Q: What does PBEsol give for Fe2CoPtNi2 [P4mm] (-2.4% (110) biaxial strain)?
A: The DOS within ~0.2 eV of E_F is 1.043 states/eV per atom, the near-E_F spin polarization is -57.34 %, the largest atomic spin magnetic moment is 2.677 Bohr magnetons, the strain energy E_s is 11.54 meV atom⁻¹ and the average in-plane stress (tensile positive) is -6.918 GPa.

In experiments on KTaO3 (cubic perovskite, Pm-3m), the refractive index is 2.24 (at 633 nm, 298 K).
Q: What does HSE06+BSE give for KTaO3 [R-3]?
A: The ground-state direct-exciton binding energy is 1.646 eV, the photon energy of the first optically allowed exciton resonance is 4.646 eV and the refractive index at 589 nm including excitonic effects is 1.950.

Task: estimate the r2SCAN result for Ag2HgGeTeSSe2 [P1] (remark: doubtful).
Answer: hole effective mass (harmonic mean over directions) 0.689 m0

In the lab, unstrained ZnTiO3 (R-3) shows a band gap of 3.06 eV.
Task: estimate the r2SCAN result for LiNbO3-type ZnTiO3 [R3c] (+3% (0001) biaxial strain).
Answer: theoretical E_g 3.3 eV

Q: What does r2SCAN give for CaSnS2 [P4/nmm] (started as Pmn21)?
A: The energy relative to the P21/m phase is 0.00 meV atom⁻¹.

Q: What does r2SCAN give for MoCu2Al [P4mm]?
A: The DOS within ~0.2 eV of E_F is 0.384 states/eV per atom, the mean Fermi velocity ⟨v_F⟩ is 5.375 10⁵ m/s, the isotropically averaged Drude plasma energy is 5.147 eV, the intraband plasma energy for polarisation parallel to the basal plane is 5.511 eV, the Drude plasma energy ħω_p along the c axis is 4.328 eV and the ρ_0λ averaged over transport directions is 11.75 10⁻¹⁶ Ω m².

Q: What does MACE-MPA-0 (machine-learned potential) give for VHf2WC4 [Pmmm]?
A: The average volume per atom is 11 Å3/atom.

Task: estimate the PBEsol result for LuNa2GaS4 [I-4].
Answer: average electron effective mass 0.72 m0

Task: estimate the rev-vdW-DF2 result for HfSnS2Se2 [P-3m1] (-1.5% (0001) biaxial strain).
Answer: lowest zone-center optical phonon frequency (negative if imaginary) 23.03 cm-1

Task: estimate the SevenNet-l3i5 (machine-learned potential) result for Nb4CN [P-3m1].
Answer: lowest zone-center optical phonon frequency (negative if imaginary) 68.53 cm-1

Task: estimate the r²SCAN-L result for TaWMo2N4 [P-3m1] (at a pressure of 3 GPa).
Answer: DOS within ~0.2 eV of E_F 0.341 states/eV per atom

Task: estimate the PBEsol result for L12 Fe3Ga (+1.5% shear deformation between [001] and [110]).
Answer: lowest zone-center optical phonon frequency (negative if imaginary) 193.1 cm-1